Sn3CaCs4Br12 (Im-3m, cubic)
functional: r2SCAN+rVV10
nearest-neighbour Ca–Br distance: 2.84 angstrom
nearest-neighbour Sn–Br distance: 2.88 angstrom
nearest-neighbour Cs–Br distance: 4.07 angstrom

Cs3SrCr2Br9 (P-3m1)
functional: r2SCAN+U+rVV10
nearest-neighbour Cr–Br distance: 2.63 angstrom
nearest-neighbour Sr–Br distance: 2.94 angstrom
nearest-neighbour Cs–Br distance: 3.83 angstrom